First-principles data

A Cl atom (bonded to Ga, and to Hf of the surface) of intact adsorbed GaCl3 on amorphous HfO2 surface with OH at an areal density of 6.7 nm⁻² (coverage 0.84 × 10¹⁴ cm⁻²) was studied in r²SCAN on r²SCAN+rVV10 geometries (remark: one small patch, and a learned potential made the glass; a bond of the surface opens), where its Bader charge of Cl (ground state) equals -0.63 e, its Bader charge of Cl (with the core hole, counting its charge) equals 0.07 e and its adsorbate's gain of Bader electrons with the core hole (which overstates the charge transfer) equals 0.15.

SiH2Cl adsorbed on Si-terminated tetragonal WSi2(112) precovered with 6.4 Br per nm² (1.24 nm² cell) was studied in r²SCAN+rVV10//rev-vdW-DF2 (remark: the same calculation in rev-vdW-DF2 missed its lab check on clean surfaces; the surface itself rearranges; the layer rearranges into a higher form than its reference, and a lower one may exist; the layer has a lower arrangement that the search missed), where its formation energy (against SiH4(g), HCl(g) and H2(g)) equals -1.05 eV and its change in adsorption energy from the clean surface (positive if weaker) equals 0.75 eV.

Vanadium replacing silicon complexed with scandium replacing silicon in 4H-silicon carbide (P63mc) (kk configuration on Si sites, total magnetic moment 0 μ_B for q = 0 and 1 μ_B for q = -1, metastable configuration for q = 0) was studied in HSE (remark: such values missed their lab check), where its emission width at 0 K (electron capture at charge 0) equals 0.42 eV and its emission width at 0 K (hole capture at charge -1) equals 0.42 eV.

acetone adsorbed on bare monoclinic ZrO2(-111) (molecular adsorption, coverage 0.75 nm⁻²) was studied in r²SCAN+rVV10 (remark: a bond of the surface opens), where its net Bader charge on the adsorbate equals -0.10 e and its vacuum level shift on adsorption equals -0.19 eV.

An O atom (bonded to 3 In and 1 Ga; 3.28 Å from the defect) at an O vacancy (charge 0; the missing O was bonded to 1 In and 2 Ga; nearest metals Ga at 1.5 Å, In at 1.9 Å, Ga at 2.4 Å, In at 3.2 Å and Ga at 3.6 Å) in amorphous In-Ga mixed oxide with a molar In-to-Ga ratio of 1:2 was studied in r²SCAN (remark: not checked against measurements; a learned potential made the glass; with the core hole its sign may differ), where its initial-state O 1s binding-energy shift (relative to its element's mean in the defect-free film) equals 0.55 eV and its initial-state O 1s binding-energy shift (relative to the same atom without the defect) equals -0.19 eV.

Platinum replacing titanium (Pt_Ti) in antiferrodistortive strontium titanate (charge -1, spin 1/2, about C1 symmetry, nucleus: Ti with 6 O at 1.81 to 2.06 Å, 3.94 Å from the atom with the most spin) was studied in HSE (remark: hardly checked against measurements for such a metal; some of the distortion may be the host's own), where its isotropic ⁴⁷Ti hyperfine coupling a equals -7.40 MHz and its axial ⁴⁷Ti hyperfine coupling b (A∥ = a + 2b) equals -1.76 MHz.

a Pca2_1 Hf0.5Zr0.5O2 (001) slab in vacuum (6 cation layers) (c polar axis, Hf and Zr ordered in alternate planes, 1×2 lateral cell, 2 pairs of OH⁻ (positive face) and H⁺ (negative face), 1 Mg at Hf sites plus 1 O vacancy per 53 Å² cell, dopants in the surface cation layer of the positive face) was studied in LDA on r²SCAN+rVV10 geometries (remark: not checked against measurements), where its solution energy (taking up rock-salt MgO and giving off monoclinic HfO2) equals 0.461 eV per Mg.

A free-standing 0.58 nm diameter [0001] nanowire of Ti (P63/mmc) (7 atoms per repeat, 300 K, current along the wire) was studied in PBEsol on rescaled r²SCAN geometries (remark: not checked against measurements; partly reconstructed from the ideal cut; a lower magnetic state may have been missed), where its ballistic conductance (Fermi level shifted by -0.2 eV) equals 1.50 G₀, its ballistic conductance (Fermi level shifted by -0.1 eV) equals 1.64 G₀, its ballistic conductance (Fermi level shifted by +0.1 eV) equals 2.56 G₀ and its ballistic conductance (Fermi level shifted by +0.2 eV) equals 2.00 G₀.

Within r²SCAN, Ga on Sb's site next to interstitial H in zinc-blende GaSb (F-43m) (charge -1, Cs but nearly C3v symmetry, atom: the defect's H, with 2 Ga as neighbours) is found to have a single-atom (Einstein) wavenumber (stiffest axis, with all other atoms held) of 1976 cm-1, a single-atom (Einstein) wavenumber (middle axis, with all other atoms held) of 276 cm-1 and a single-atom (Einstein) wavenumber (softest axis, with all other atoms held) of 268 cm-1.

Within LAK ΔSCF on r²SCAN geometries, an In atom (neighbours O at 2.05, 2.05, 2.13, 2.13 and 2.48 Å; nearest metal Zn at 3.21 Å; 3.12 Å from the defect) at interstitial H (charge +1; as a hydroxyl; nearest metals Zn at 2.3 Å, Zn at 2.4 Å, In at 2.7 Å, Zn at 2.9 Å and In at 2.9 Å) in amorphous In-Zn mixed oxide with a molar In-to-Zn ratio of 2:1 (remark: not checked against measurements; a learned potential made the glass; without the cell's charged background, about 0.2 eV higher per unit of positive charge) is found to have a core-level In 3d binding-energy shift (relative to its element's mean in the defect-free film) of 0.05 eV.

an antiparallel bilayer of MgBr2 on HfSe2 in AbC CbA stacking (sites lettered from the bottom, anions in capitals, strained to a common lattice) was studied in r²SCAN+rVV10 (remark: not checked against measurements), where its energy relative to AbC AcB stacking equals 60.66 meV per unit cell, its interlayer spacing between the facing atomic planes equals 3.831 Å and its electrostatic potential step (vacuum above minus below) equals 82.9 mV.

Within HISS, C on O's site in hexagonal La2O3 (P-3m1) (net spin 1 μB at charge +5 and 0 μB at charge +4, in a metastable form at charge +5) (remark: it has rearranged away from the named sites; one charge is never the lowest (negative U); an unsure charge correction; such values missed their lab check) is found to have an emission width at 0 K (electron capture at charge +5) of 0.59 eV.

Within RPBE, a single Ir adatom at a B step (with a triangular microfacet) of Re(0001) (remark: the same calculation in r2SCAN+rVV10 missed its lab check on metal adatoms) is found to have an adsorption energy at the step's foot, from the free atom (negative if bound) of -6.681 eV.

Within r²SCAN with semicore states, an O atom (bonded to 4 In at 2.09 to 2.49 Å) (the lower in coupling of 2 such) in amorphous In-Zn oxide (In:Zn = 5:1) (defect-free, quenched sample 3) (remark: such values missed their lab check; a learned potential made the glass; the sign means little, as η is near 1) is found to have a quadrupole coupling C_Q of ¹⁷O of -1.50 MHz.

Within optB86b-vdW on r²SCAN geometries, Na migration by the vacancy mechanism in V2N (P-31m) (on V's site, paired with a vacancy of V) (remark: the same calculation in r2SCAN missed its lab check) is found to have an activation energy of diffusion at a fixed vacancy concentration of 2.30 eV.

Within DD-r²SCAN + one-dimensional multiphonon theory with HSE06 coupling, the hydrogen–magnesium complex (H_i–Mg_Si) in beta-silicon nitride (total magnetization (μB): 1 for q = -2, 0 for q = -3) (remark: one charge is never the lowest (negative U); it has rearranged away from the named sites; the pair isn't bound at some charges; one vibration describes it poorly; from an extrapolated curve; other routes probably dominate; such values missed their lab check badly, and real capture can be far faster) is found to have a direct multiphonon capture cross-section at 300 K (hole capture at charge -3) of 3.3e-21 cm².

An ordered monolayer of the carboxylic acid C7HF5O2 (R-COOH → RCOO* + ½ H2, R = pentafluorophenyl) on bare TiN(100) (3.74 molecules per nm², 2 per cell) was studied in rev-vdW-DF2 (remark: this kind of calculation missed its lab check; such changes were mostly too negative), where its change in work function on coating equals 1.70 eV.

Within LAK on r²SCAN geometries, a Ga atom (bonded to 5 O; 2.51 Å from the defect) at interstitial H (charge +1; as a hydroxyl; nearest metals Ga at 2.3 Å, Ga at 2.4 Å, Ga at 2.4 Å, Ga at 2.5 Å and Ga at 2.9 Å) in a-Ga2O3 (remark: such values missed their lab check; a learned potential made the glass) is found to have a quadrupole coupling C_Q of ⁷¹Ga of -12.6 MHz.

CH3CH2I* → C2H5* + I* on Rh(111) with 2.5 Me-amd per nm² (1.57 nm² cell, Me-amd: N,N'-dimethylacetamidinate) was studied in harmonic transition-state theory on RPBE//rev-vdW-DF2 (remark: the reactant is unbound in this method, so this means little), where its log10 of the forward rate constant in s⁻¹ (200 °C) equals 3.6, its log10 of the forward rate constant in s⁻¹ (300 °C) equals 5.1 and its log10 of the forward rate constant in s⁻¹ (400 °C) equals 6.1.

An ordered monolayer of the thiol C11H25NS (R-SH → RS* + H*, R = 11-aminoundecyl, H* on a surface anion) on bare AlN(10-10) surface (2.59 molecules/nm², 2 per cell) was studied in rev-vdW-DF2 (remark: this kind of calculation missed its lab check; such tilts were far too large), where its mean tilt of the tails from the surface normal equals 62.5 degrees.

a 3-atom Zn cluster on Mo(110) (lowest form found, unreacted with the surface) was studied in GGA-PBEsol (remark: the same calculation in r2SCAN+rVV10 missed its lab check), where its binding energy per atom against isolated adatoms (positive if bound) equals 0.16 eV, its energy to detach one atom as an isolated adatom equals 0.27 eV, its energy per atom relative to the bulk metal equals -0.40 eV and its binding energy per atom against free atoms (positive if bound) equals 1.98 eV.

MgZnO2, Pmc2₁ phase, with 12.5% of Zn replaced by Sb (2.6 × 10^21 cm^-3) (ordered alloy host, neutral dopants in a periodic supercell, lattice fixed at undoped r2SCAN values, C_s site, without spin-orbit coupling) was studied in HSE06 on r²SCAN geometries (remark: not checked against measurements; the host is distorted throughout the cell; another form is close in energy, and other methods may prefer it), where its shift of the valence band edge on doping (aligned at the host's cores) equals -0.111 eV, its spectral weight kept by the valence band edge equals 85 %, its share of the valence band edge on Sb equals 0.2 % and its spin splitting of the valence band edge (minority minus majority) equals 0.024 eV.

anatase-type TiO2 doped with 1 Ti-site Bi and 1 O-site F per 16 formula units (lowest-energy configuration in the search, zero-stress geometry, symmetry P1, a ≤ b along the parent anatase axes, single-domain crystal at constant strain, 0 K) was studied in r²SCAN+rVV10 with PBEsol's Born charges and ε∞ (remark: this method missed its lab check; functionals give different space groups; the cell is polar, so this may be a frozen ferroelectric's response), where its lowest principal static permittivity equals 28.5, its middle principal static permittivity equals 49.1 and its highest principal static permittivity equals 64.6.

Within rev-vdW-DF2, CH3Br adsorbed on Si-terminated HfSi(210) (axes b < c < a) is found to have a shortest bond from adsorbate Br to surface Hf of 2.78 Å, a C-H bond length within the adsorbate of 1.09 Å and a C-Br bond length within the adsorbate of 2.00 Å.